DFT results

DFT-r2SCAN predicts that Hf3Se4 (space group C2/m) has an intensity reflection coefficient at 450 nm of 24 %, an intensity reflection coefficient at 550 nm of 24 %, an intensity reflection coefficient at 633 nm of 38 % and an intensity reflection coefficient at 650 nm of 43 %.
DFT-r2SCAN predicts that BaSi2 (barium silicide) (space group P6/mmm) has an intensity reflection coefficient at 450 nm of 32 %, an intensity reflection coefficient at 550 nm of 34 %, an intensity reflection coefficient at 633 nm of 54 % and an intensity reflection coefficient at 650 nm of 55 %.
DFT-r2SCAN predicts that Co2CaC2 (space group I4/mmm) has an intensity reflection coefficient at 450 nm of 44 %, an intensity reflection coefficient at 550 nm of 50 %, an intensity reflection coefficient at 633 nm of 49 % and an intensity reflection coefficient at 650 nm of 49 %.
DFT-r2SCAN predicts that Pt3NiB2 (space group C2/m) has an intensity reflection coefficient at 450 nm of 47 %, an intensity reflection coefficient at 550 nm of 50 %, an intensity reflection coefficient at 633 nm of 57 % and an intensity reflection coefficient at 650 nm of 58 %.
DFT-r2SCAN predicts that Au4Cu5 (space group I4/mmm) has an intensity reflection coefficient at 450 nm of 50 %, an intensity reflection coefficient at 550 nm of 63 %, an intensity reflection coefficient at 633 nm of 69 % and an intensity reflection coefficient at 650 nm of 71 %.
DFT-r2SCAN predicts that ordered V2W2.5Mo0.5 (space group P4/mmm) has an intensity reflection coefficient at 450 nm of 55 %, an intensity reflection coefficient at 550 nm of 56 %, an intensity reflection coefficient at 633 nm of 58 % and an intensity reflection coefficient at 650 nm of 58 %.
DFT-r2SCAN predicts that Ga2CuPtCa (space group P4/nmm) has an intensity reflection coefficient at 450 nm of 67 %, an intensity reflection coefficient at 550 nm of 63 %, an intensity reflection coefficient at 633 nm of 70 % and an intensity reflection coefficient at 650 nm of 71 %.
DFT-r2SCAN gives Zn5Pt2Ca (space group Immm) an intensity reflection coefficient at 450 nm of 65 %, an intensity reflection coefficient at 550 nm of 73 %, an intensity reflection coefficient at 633 nm of 70 % and an intensity reflection coefficient at 650 nm of 71 %.